Calculated properties

wurtzite AlN(0001) film sandwiched between two Pt(111) electrodes under short-circuit boundary conditions, 8 cation planes thick, fcc Pt strained to fit the film, abrupt single-domain model, with 1/3 N added for each outermost cation at its top interface, polarized toward the top interface, planes counted from the interface that the polarization points away from by r²SCAN+rVV10 (remark: not checked against measurements; an electrode reconstructed) → N(EF) in cation plane 1 0.0068 per eV per cation, N(EF) in cation plane 2 0.0012 per eV per cation, N(EF) in cation plane 3 0.00014 per eV per cation, N(EF) in cation plane 4 1.7e-05 per eV per cation, N(EF) in cation plane 5 2.5e-05 per eV per cation, N(EF) in cation plane 6 0.00019 per eV per cation
(001)-oriented polar orthorhombic ZrO2 (space group Pca2_1) between short-circuited (110)-oriented molybdenum electrodes, 8 cation planes thick, bcc Mo strained to fit the film, abrupt single-domain model, polarization counted from cubic fluorite, polarized from bottom to top, with one O moved from the film's outermost layer into the electrode at the bottom interface, one per 80 Å², neutral cell, planes counted from the interface that the polarization points away from by r²SCAN+rVV10 (remark: not checked against measurements) → N(EF) in cation plane 1 0.11 per eV per cation, N(EF) in cation plane 2 0.0071 per eV per cation, N(EF) in cation plane 3 0.00039 per eV per cation, N(EF) in cation plane 4 4e-05 per eV per cation, N(EF) in cation plane 5 5.3e-05 per eV per cation, N(EF) in cation plane 6 0.00071 per eV per cation
shorted thin-film capacitor of wurtzite-structured Al0.67Sc0.33N(0001) with Ti-terminated TiN(111) as top and bottom electrodes, 8 cation planes thick, ordered alloy with zigzag chains of the rarer cation, rock-salt TiN strained to fit the film, abrupt single-domain model, polarized from bottom to top, with one added H atom in the layer of cation plane 7 from the bottom, one per 55 Å², neutral cell, planes counted from the interface that the polarization points away from by r²SCAN+rVV10 (remark: not checked against measurements; the electrode is strained by up to 5.6%) → N(EF) in cation plane 1 0.050 per eV per cation, N(EF) in cation plane 2 0.0073 per eV per cation, N(EF) in cation plane 3 0.00074 per eV per cation, N(EF) in cation plane 4 0.00011 per eV per cation, N(EF) in cation plane 5 0.00011 per eV per cation, N(EF) in cation plane 6 0.00047 per eV per cation
orthorhombic (Pca2_1) Hf0.5Zr0.5O2(001) ferroelectric capacitor with Ti-terminated TiN(111) electrodes at zero bias, 8 cation planes thick, ordered alloy, rock-salt TiN strained to fit the film, abrupt single-domain model, polarization counted from cubic fluorite, with 1/2 O added and 1/2 H added for each outermost cation at its top interface, polarized toward the top interface, planes counted from the interface that the polarization points away from by r²SCAN+rVV10 (remark: not checked against measurements) → N(EF) in cation plane 1 0.23 per eV per cation, N(EF) in cation plane 2 0.012 per eV per cation, N(EF) in cation plane 3 0.0015 per eV per cation, N(EF) in cation plane 4 0.00016 per eV per cation, N(EF) in cation plane 5 0.00021 per eV per cation, N(EF) in cation plane 6 0.0027 per eV per cation
shorted capacitor of tetragonal (P4mm) BaTiO3 (001) on SrO-ended SrRuO3(001) and under TiN(001), 17 cation planes thick, ending in TiO2, cubic perovskite SrRuO3 and rock-salt TiN strained to fit the film, abrupt single-domain model, polarized away from the top interface, reached by spontaneous reversal from the opposite polarity, planes counted from the interface that the polarization points away from by r²SCAN+rVV10 (remark: not checked against measurements; the top electrode is strained by up to 6.1%) → N(EF) in cation plane 1 0.19 per eV per cation, N(EF) in cation plane 2 0.0023 per eV per cation, N(EF) in cation plane 3 0.017 per eV per cation, N(EF) in cation plane 4 0.00022 per eV per cation, N(EF) in cation plane 5 0.0068 per eV per cation, N(EF) in cation plane 6 8.4e-05 per eV per cation
wurtzite Al0.67Sc0.33N(0001) film sandwiched between two Pt(111) electrodes under short-circuit boundary conditions, 8 cation planes thick, ordered alloy with zigzag chains of the rarer cation, fcc Pt strained to fit the film, single domain, with 1/3 F added for each outermost cation at its top interface, polarized toward the top interface, planes counted from the interface that the polarization points away from by r²SCAN+rVV10 (remark: not checked against measurements) → N(EF) in cation plane 1 0.020 per eV per cation, N(EF) in cation plane 2 0.0037 per eV per cation, N(EF) in cation plane 3 0.00038 per eV per cation, N(EF) in cation plane 4 8.2e-05 per eV per cation, N(EF) in cation plane 5 4e-05 per eV per cation, N(EF) in cation plane 6 0.00030 per eV per cation
orthorhombic (Pca2_1) Hf0.5Zr0.5O2(001) ferroelectric capacitor with Ta-terminated TaN(111) electrodes at zero bias, 8 cation planes thick, ordered alloy, rock-salt TaN strained to fit the film, abrupt single-domain model, polarization counted from cubic fluorite, with 1/2 H added for each outermost cation at its top interface, polarized away from the top interface, planes counted from the interface that the polarization points away from by r²SCAN+rVV10 (remark: not checked against measurements) → N(EF) in cation plane 1 0.12 per eV per cation, N(EF) in cation plane 2 0.011 per eV per cation, N(EF) in cation plane 3 0.00054 per eV per cation, N(EF) in cation plane 4 6.2e-05 per eV per cation, N(EF) in cation plane 5 5.3e-05 per eV per cation, N(EF) in cation plane 6 0.00070 per eV per cation
a shorted capacitor of wurtzite GaN (0001) between NbO2-ended SrNbO3(001) electrodes, 8 cation planes thick, cubic perovskite SrNbO3 strained to fit the film, single domain, planes counted from the interface that the polarization points away from by r²SCAN+rVV10 (remark: not checked against measurements; an interface reacted) → N(EF) in cation plane 1 0.0057 per eV per cation, N(EF) in cation plane 2 0.00033 per eV per cation, N(EF) in cation plane 3 4.6e-05 per eV per cation, N(EF) in cation plane 4 1.2e-05 per eV per cation, N(EF) in cation plane 5 2.9e-05 per eV per cation, N(EF) in cation plane 6 0.00019 per eV per cation
a shorted capacitor of wurtzite AlN (0001) between Ni(001) electrodes, 8 cation planes thick, fcc Ni strained to fit the film, abrupt single-domain model, planes counted from the interface that the polarization points away from by r²SCAN+rVV10 (remark: not checked against measurements; the electrode is strained by up to 5.8%) → N(EF) in cation plane 1 0.0070 per eV per cation, N(EF) in cation plane 2 0.00075 per eV per cation, N(EF) in cation plane 3 7.6e-05 per eV per cation, N(EF) in cation plane 4 1.2e-05 per eV per cation, N(EF) in cation plane 5 4.4e-05 per eV per cation, N(EF) in cation plane 6 0.00033 per eV per cation
(001)-oriented polar orthorhombic HfO2 (space group Pca2_1) between short-circuited (110)-oriented tungsten electrodes, 8 cation planes thick, bcc W strained to fit the film, abrupt single-domain model, polarization counted from cubic fluorite, polarized from bottom to top, with one O moved from the film's outermost layer into the electrode at the bottom interface, one per 79 Å², neutral cell, planes counted from the interface that the polarization points away from by r²SCAN+rVV10 (remark: not checked against measurements) → N(EF) in cation plane 1 0.11 per eV per cation, N(EF) in cation plane 2 0.0055 per eV per cation, N(EF) in cation plane 3 0.00025 per eV per cation, N(EF) in cation plane 4 2.4e-05 per eV per cation, N(EF) in cation plane 5 5.6e-05 per eV per cation, N(EF) in cation plane 6 0.00062 per eV per cation
wurtzite Al0.86B0.14N(0001) film sandwiched between two Pt(111) electrodes under short-circuit boundary conditions, abrupt-interface single-domain slab with 8 cation planes, minority cations forming ordered zigzag chains, film lattice imposed in plane on fcc Pt, polarization directed toward higher plane numbers by r²SCAN+rVV10 (remark: not checked against measurements; an electrode reconstructed) → N(EF) in cation plane 1 0.0052 per eV per cation, N(EF) in cation plane 2 0.0012 per eV per cation, N(EF) in cation plane 3 0.00014 per eV per cation, N(EF) in cation plane 4 2.2e-05 per eV per cation, N(EF) in cation plane 5 5.3e-05 per eV per cation, N(EF) in cation plane 6 0.00033 per eV per cation